Computed values

1. monoclinic HfO$_2$, N$_\text{O}$–Ca$_\text{Hf}$ center, charge -2, spin 1/2, on the O site with 4 Hf at a mean 2.20 Å, about C1 symmetry, nucleus: Hf with 6 O at 2.04 to 2.30 Å and 1 N at 2.14 Å, 2.14 Å from the atom with the most spin: PBEsol on HSE06 geometries ∫(ρ↑ − ρ↓) dV over the atom's Voronoi cell -0.002 electrons